DFT results

When tetragonal Mn5Co4Pt (P4/mmm) is calculated with revTPSS, the density of states within about 0.2 eV of the Fermi level is 0.663 states/eV per atom, the spin polarisation near the Fermi level is 82.89 % and the largest spin moment on one atom is 3.339 μB.

We ran DFT (PBEsol) on BaCaHf2O6 (Pm) (remark: doubtful) and found that its hole mass (harmonic mean over directions) is 1.701 m_e.

When hexagonal NaMg14Nb (P-6m2) is calculated with SCAN, the formation energy is 0.10 eV per atom.

We ran PET-OMat-S (machine-learned potential) on rhombohedral Pb5SSe2Te2 (R3m) and found that its volume is 31.5 Å³ per atom.

When Cs2LiYF6 (Fm-3m) is calculated with DFT (PBEsol), the mean electron effective mass is 0.45 electron masses.

When MgSn2O5 (Cmcm) is calculated with DFT (PBEsol), the formation energy is -2.00 eV per atom.

When orthorhombic GeRuSe4 (Cmmm) is calculated with PBEsol+SOC, the density of states within about 0.2 eV of the Fermi level is 0.836 states/eV per atom.

When double perovskite Ba2ScNbO6 (Fm-3m) is calculated with DFT-LDA, the volume is 13.4 Å³ per atom.

When a sheet of BiInSe2Te is calculated with revPBE, the work function is 5.51 eV.

We ran PET-OMat-S (machine-learned potential) on tetragonal HgZnTe2 (P-4m2) (-1.5% biaxial strain in the (110) plane) (remark: without LO-TO splitting) and found that its highest zone-center phonon frequency is 161 cm⁻¹.

When tetragonal Na2Mn2AsSb (P4mm) is calculated with PBE0 (remark: doubtful: the step to a band edge, which was taken from another method's bands, may not hold here), the calculated band gap is 1.89 eV.

When B1 SrS is calculated with DFT (PBE), the static dielectric constant is 11.9. Experiment gives SrS (Fm-3m) a static permittivity of 9.4.